Hf2PSe2 [R-3m] / r2SCAN+rVV10 / shortest Hf–P bond length 2.61 Å / shortest Hf–Se bond length 2.66 Å